Computed values

formula; case; method; remark; Bader charge of the reacting Al atom at the transition state [e]
amorphous Al2O3 surface with an OH density of 7.2 nm⁻²; "reaction C2F3O2* + H2 → CF3COOH + H* at a full inhibitor layer of CF3COOH (bound by CF3COOH + OH* → C2O2F3* + H2O; 3.6 per nm²), A = 1.11 nm² per cell"; r2SCAN+rVV10; "one patch of a glass that a learned potential made; the slab has a lower form"; 2.58